Simulation summary

[PBE+D3(BJ)] layered hexagonal aluminum nitride(10-10) slab, 5.7 Å thin film: computed E_gap = 1.80 eV [experiment: bulk AlN (P63mc): band gap 6.1 eV (direct)]